DFT-PBEsol run on InGa2P2As(010) surface (Imm2), t_film = 18.0 Å finished: ionization potential = 5.0 eV